Calculated properties

Calculations on a single W adatom on the Al(111) surface alloy with 25 at.% In in the outermost layer with PBEsol (remark: not checked against measurements; the adatom is metastable, as it's lower once it enters or rearranges the surface; functionals disagree on its spin; the added element's arrangement is assumed) yield an E$_{a}$ for exchange with a surface atom of 0.673 eV.